First-principles data

| formula | symmetry | case | theory | vacuum work function [eV] |
|---|---|---|---|---|
| Fe7Co | P4/mmm | (101) surface, top layer 2 Fe, then 2 Fe and FeCo | r²SCAN | 3.7 |
| Y3Co4B4N3 | I4/mmm | (101) surface, top layer Y, then Co, B, N and Y | r²SCAN | 3.4 |
| GdCd2 | P6/mmm | (0001) surface, top layer 2 Cd, then Gd | r²SCAN | 4.0 |
| Ti4TaC4 | I4/m | (110) surface, top layer Ta, then TiC | r²SCAN | 3.0 |
| Sr2Pt2Cd | Immm | (101) surface, ending in half a plane of Cd over Sr | r²SCAN | 2.7 |
| fluorite-type PtAl2 | Fm-3m | (100) surface, ending in half a plane of Pt over 2 Al | r²SCAN | 4.2 |
| skutterudite EuFe4P12 | - | (110) surface, top layer P, then 2 P | r²SCAN | 4.6 |
| Ba4Ir3O10 | Cmce | (021) surface, ending in BaO over Ba | r²SCAN | 2.6 |
| B19 MgCd | - | (101) surface, top layer Mg, then Cd | r²SCAN | 3.6 |
| Sr3RuO6 | R-3 | (10-11) surface, top layer O, then Sr | r²SCAN | 4.2 |
| CrV3Se6 | P-1 | (2-11) surface, top layer 3 Se, then CrV3 | r²SCAN | 5.2 |
| Fe3GaGe2 | P6/mmm | (10-10) surface, top layer Ge, then 2 Fe | r²SCAN | 4.5 |
| hP12-tungsten diboride | - | (10-10) surface, top layer 2 B, then W2B3 | r²SCAN | 5.1 |
| B20 PdGa | - | (110) surface, top layer Ga, then PdGa | r²SCAN | 4.7 |
| CaAuSi | Imm2 | (001) surface, top layer Ca, then 2 Au | r²SCAN | 2.7 |
| ZnSnBi2 | I-42d | (001) surface, top layer Zn (out of ZnSn), then 2 Bi | r2SCAN+rVV10 | 4.8 |
| RhSn2 | Cmce | (001) surface, top layer a half-occupied layer of Sn, then Sn | r²SCAN | 4.5 |
| NaSr2OsO6 | P21/c | (010) surface, top layer O, then O | r²SCAN | 4.4 |
| Co5Si | Pmmn | (010) surface, top layer a half-occupied layer of CoSi, then 2 Co | r²SCAN | 4.7 |
| BaPt2P | I41/amd | (116) surface, top layer Pt, then BaPtP | r2SCAN+rVV10 | 3.9 |
| Sr2ZnRuO6 | C2/m | (20-1) surface, ending in SrO2 over O | r²SCAN | 4.5 |
| Ta3W | P4/mmm | (001) surface, top layer 2 Ta, then TaW | r²SCAN | 3.8 |
| Ta3Ni2Si | Fd-3m | (111) surface, top layer 3 Ta, then Si | r²SCAN | 4.3 |
| lanthanum diantimonide | Cmce | (101) surface, top layer La, then Sb | r2SCAN+rVV10 | 4.0 |